{"compound": "solid Al2(C9H14N2)2(Me)2 (C9H14N2 has SMILES CC(C)(C)[N-]Cc1ccc[n-]1)", "system": "molecular crystal, space group C2/c, 4 formula units per primitive cell", "method": "rev-vdW-DF2", "d_avg(Al–N) [Å]": 1.942, "d_avg(Al–C) [Å]": 1.967, "shortest C···H contact between neighbouring molecules [Å]": 2.53, "nearest H–H distance between neighbouring molecules [Å]": 2.04, "nearest C–C distance between neighbouring molecules [Å]": 3.46}